rutile stannic oxide (P4_2/mnm), neutral lithium interstitial (Li_i), 24-atom simulation cell, O-rich chemical potentials
functional: SevenNet-0 (machine-learned potential)
formation energy E_f: -1.05 eV

ordered Sb2Se0.5Te2.5 (P-1)
functional: PBE+D3(BJ)
unit cell dimension a: 4.229 Å
lattice parameter b: 7.317 Å
cell length c: 10.19 Å

Al3AgTaTi (Amm2), neutral titanium-on-tantalum antisite (Ti_Ta), 36-atom cell, μ_i = μ_i(pure element)
functional: SevenNet-l3i5 (machine-learned potential)
formation energy E_f: -0.87 eV

ordered WS1.5Se0.5 (P3m1), substitutional iodine impurity at the sulfur site (I_S) (site 3 of 3), on 1 of 12 sublattice sites
functional: DFT (LDA)
calculated largest spacing between adjacent energy levels near the Fermi level: 0.404 eV
calculated energy of the lowest unoccupied state relative to the highest occupied state: 0.000 eV

Sc2AlGaN4 (P4/mmm), neutral Al-on-Sc antisite, 32-atom cell, from the pure elements
functional: DFT-PBE
formation energy E_f: 1.19 eV

Ni7Co2FeMn2 (Pm)
functional: DFT-PBEsol
magnetic moment: 1.23 μ_B/atom

ordered TiSi0.5Ge0.5 (010) (Cmmm), d_slab = 6.5 Å
functional: vdW-DF-C09
workfunction: 3.47 eV

PdK2C2 (P-3m1), neutral carbon-site vacancy (V_C), periodic cell with 30 atoms
functional: vdW-DF-cx
total spin moment per cell: 2 μB
highest spin magnetic moment among all atomic sites: 0.888 μB

Sn2Au3Ni3 (R-3m), substitutional zinc impurity at the gold site (Zn_Au) (8-fold site), 8.33% Zn substitution
functional: r2SCAN+rVV10+SOC
DOS near E_F (about ±0.4 eV): 0.457 states/eV per atom

ordered ZnS0.5Se0.375Te0.125 (Pm)
functional: Stillinger-Weber (force field)
bulk modulus B_0: 81 GPa

Cu2Ru4Ta3Ti3 (P-3m1), neutral ruthenium-site vacancy (V_Ru) (8-fold site), 36-atom cell, μ_i = μ_i(pure element)
functional: r2SCAN+SOC
remark: doubtful: it includes the strain energy of another functional's geometry
formation energy E_f: 2.56 eV

alpha-cristobalite silicon dioxide (P4_12_12)
functional: DFT (r2SCAN)
unit cell dimension a: 4.971 Å
cell length c: 6.895 Å
lab value: a = 4.97, c = 6.93 Å (α-cristobalite, 298 K)

ordered In0.5Ga0.5Sb (11-20) (P3m1), d_slab = 4.5 Å
functional: DFT-PBEsol
remark: doubtful: it includes the strain energy of another functional's geometry
γ_surf: 0.40 J m-2

Ge2SeTe (Cm), (010) surface, 6.1 Å film
functional: HSE06@PBE
calculated direct band gap: 1.283 eV

GeSiO4 (Cmmm), Bi substituting for Ge, 1 in 4
functional: DFT-PBE
remark: doubtful
total spin moment per cell: 0.376 μB
highest spin magnetic moment among all atomic sites: 0.055 μB

IrO2 (Pa-3), (110) surface, 8.6 Å film
functional: DFT (LDA)
DOS near E_F (about ±0.2 eV): 0.676 states/eV per atom

cubic gallium(III) nitride (110), d_slab = 6.4 Å
functional: DFT (LDA)
electron affinity (EA): 4.63 eV
lab value: GaN (wurtzite, P63mc): electron affinity 4.2 eV

HfBaTe3 (100) (Pnma), d_slab = 16.1 Å
functional: DFT-PBE
electron affinity (EA): 4.37 eV

NbTiSi4 (F222), substitutional zinc impurity at the silicon site (Zn_Si) (14-fold site), 4.17% Zn substitution
functional: DFT-PBEsol
unit cell dimension a: 4.802 Å
lattice parameter b: 8.247 Å
cell length c: 8.585 Å
mean dopant-site bond length (CN = 14): 2.825 Å
relative change in volume per atom: 0.460 %

InScYN3 (Imm2), substitutional tin impurity at the indium site (Sn_In), on 1 of 9 sublattice sites
functional: r2SCAN+rVV10
substitution energy E_sub: 1.18 eV

delafossite silver indium oxide (R-3m), substitutional tin impurity at the indium site (Sn_In), on 1 of 7 sublattice sites
functional: DFT (LDA)
remark: doubtful: it includes the strain energy of another functional's geometry
substitution energy E_sub: 0.13 eV

B1 silver(I) chloride, neutral chlorine self-interstitial (Cl_i), 32-atom simulation cell, Ag-rich chemical potentials
functional: r2SCAN+D3(BJ)-ATM
formation energy E_f: 2.20 eV

MgLiAs (P4/nmm)
functional: DFT-PBE
calculated band-gap energy: 0.00 eV

ordered In0.4Ga0.4Al0.2P (R3m)
functional: SevenNet-l3i5 (machine-learned potential)
lowest ω_opt(Γ) (< 0 if imaginary): 45.09 cm⁻¹

CdBr2 (cadmium(II) bromide), substitutional indium impurity at the cadmium site (In_Cd) in a sheet, on 1 of 12 sublattice sites
functional: DFT-PBE
electron affinity (EA): 5.11 eV

PdPtGeSi (Pmn2_1)
functional: MACE-MPA-0 (machine-learned potential)
VRH shear modulus G: 50.37 GPa
E_VRH: 135.3 GPa
ν_H: 0.343
v_L (polycrystal): 4.461 km/s
isotropic aggregate V_S: 2.182 km/s
elastic Debye temperature θ_D: 290.9 K

ordered Ba0.5Ca0.5Pd2As2 (I4/mmm)
functional: DFT (r2SCAN)
V/N: 20.7 Å³ per atom

Sn2SSe (Pmc21)
functional: PBE0@PBE
calculated band-gap energy: 1.66 eV

ordered Sn0.125Si0.875 (R3m), substitutional indium impurity at the tin site (In_Sn), on 1 of 4 sublattice sites
functional: DFT-PBE
remark: doubtful: the moment doesn't fit the electron count, so bands are partly filled on this k-mesh
total spin moment per cell: 0.555 μB
highest spin magnetic moment among all atomic sites: 0.045 μB

SnVS3Se (P2_1/m), sheet, 1-layer-thick film
functional: DFT (LDA)
workfunction: 5.83 eV

antifluorite magnesium stannide (111), d_slab = 11.8 Å
functional: DFT-PBE
average nearest-neighbor distance ⟨d_NN⟩: 2.891 Å
slab thickness between the outermost nuclei: 9.249 Å
minimum interatomic distance: 2.842 Å

ScLaSi2O7 (C2), neutral lanthanum self-interstitial (La_i), periodic cell with 33 atoms
functional: DFT-PBE
calculated largest spacing between adjacent energy levels near the Fermi level: 4.011 eV
calculated energy of the lowest unoccupied state relative to the highest occupied state: 0.190 eV